ordered Hf0.5Ti1.5MoPt in I4mm, tetragonal, (110) plane strained biaxially by -1.2%
functional: vdW-DF2
calculated Eg: 0.00 eV

MgBeGeSiAs4 in I-4, tetragonal
functional: SevenNet-0 (machine-learned potential)
frequency of the lowest Γ-point optical mode (negative values denote imaginary frequencies): 81.96 cm⁻¹

In2TiO5 (indium titanate) in Cmcm, orthorhombic
functional: vdW-DF3-opt1
calculated direct gap Eg,dir: 2.837 eV

Nb2IrCo3 in R-3m
functional: DFT (PBEsol)
DOS within ~0.2 eV of EF: 1.542 states/eV per atom
shear modulus (VRH average): 129.7 GPa
polycrystalline Young's modulus (Hill): 336.1 GPa
C11: 462.5 GPa
C12: 177.5 GPa
C13: 187.1 GPa

ZrAu in P4/nmm, tetragonal
functional: HISS
calculated Eg: 0.00 eV

LiAg3 in Pm-3m, cubic, at the lattice parameters of PtAg3
functional: rev-vdW-DF2
frequency of the lowest Γ-point optical mode (negative values denote imaginary frequencies): 101.0 cm⁻¹

Sc2ZrN3 in I4/mmm, tetragonal
functional: DFT (PBEsol)
volume: 11.3 Å3/atom

Ti3TaC2As2 in P3m1, trigonal
functional: PET-OMat-S (machine-learned potential)
incompressibility: 177 GPa

D022 tantalum trialuminide, shear strain of +2.25% between the [100] and [001] directions
functional: DFT (PBEsol)
calculated Eg: 0.00 eV
experiment: unstrained TaAl3 (I4/mmm): band gap = 0 eV (metallic, no gap)

ordered In0.6Al0.4P0.6As0.4 in R3m, rhombohedral, at 1.5 GPa
functional: PBE0
frequency of the lowest Γ-point optical mode (negative values denote imaginary frequencies): 39.71 cm⁻¹

AgCd2AlO4 in I-42m, tetragonal
functional: PET-OMat-S (machine-learned potential)
incompressibility: 100 GPa

SeO2 (selenium(IV) oxide) in C2/c, monoclinic
functional: HSE06+D3(BJ)
remark: doubtful: it relaxed to a cell whose proportions differ from the given one's by over 8%
calculated direct gap Eg,dir: 4.863 eV

ordered In0.25Al0.5Ga0.25Te0.25Se0.75 in Cm, monoclinic
functional: r2SCAN+rVV10
remark: doubtful: it includes the strain energy of another functional's geometry
InGa3TeSe3–InAl3TeSe3 mixing energy (Cm endmembers as reference): -14.84 meV per atom

ZrTi2CuN in P4/mmm
functional: DFT-LDA
ΔHf: -1.04 eV/atom

AcGaF6 in R-3m, rhombohedral
functional: HSE06 hybrid DFT
remark: without LO-TO splitting
highest Γ-point phonon frequency: 581 cm⁻¹

MgLaCu2 in Fm-3m, +1.2% biaxial strain in the (111) plane
functional: r2SCAN meta-GGA
remark: without LO-TO splitting
highest Γ-point phonon frequency: 229 cm⁻¹